Ni-Al compound Ni5Al3 in Cmmm, (100) in-plane biaxial strain of +1% | r2SCAN meta-GGA (remark: without LO-TO splitting) | top optical phonon: 406 cm-1
Rb2LiTlCl6 in Fm-3m, on the lattice of Cs2LiTlCl6 | DFT (PBEsol) (remark: without LO-TO splitting) | top optical phonon: 263 cm-1
calcium copper bismuth telluride (CaCuBiTe3) in P21/m | PET-OMat-S (machine-learned potential) (remark: without LO-TO splitting) | top optical phonon: 163 cm-1
nickel arsenide (Ni2As) in Fm-3m | r2SCAN meta-GGA (remark: without LO-TO splitting) | top optical phonon: 263 cm-1